Q: What does SCAN+rVV10 give for CsRbK<sub>2</sub>CdAs<sub>2</sub> in R3m?
A: The mean electron mass is 0.27 electron masses.